First-principles data

NbV$_{14}$W (space group Cmmm) | DFT-r2SCAN | stiffness coefficient c$_{44}$ 65.6 GPa | stiffness coefficient c$_{55}$ 29.7 GPa | stiffness coefficient c$_{66}$ 52.3 GPa
AsF$_{5}$ (space group P6$_{3}$/mmc) | r²SCAN+rVV10 | stiffness coefficient c$_{11}$ 31.4 GPa | stiffness coefficient c$_{12}$ 14.2 GPa | stiffness coefficient c$_{13}$ 3.1 GPa | stiffness coefficient c$_{33}$ 40.3 GPa | stiffness coefficient c$_{44}$ 1.9 GPa
Fe$_{2}$MgNbO$_{6}$ (space group P1) | r²SCAN+U | stiffness coefficient c$_{24}$ 7.8 GPa | stiffness coefficient c$_{25}$ 0.4 GPa | stiffness coefficient c$_{26}$ -0.2 GPa | stiffness coefficient c$_{34}$ 1.5 GPa | stiffness coefficient c$_{35}$ -10.7 GPa | stiffness coefficient c$_{36}$ 0.0 GPa
HfMn$_{2}$Se$_{6}$ (space group C2/m) | r²SCAN+rVV10 | stiffness coefficient c$_{44}$ 40.0 GPa | stiffness coefficient c$_{55}$ 25.6 GPa | stiffness coefficient c$_{66}$ 15.3 GPa | stiffness coefficient c$_{15}$ 8.4 GPa | stiffness coefficient c$_{25}$ -0.1 GPa | stiffness coefficient c$_{35}$ 25.4 GPa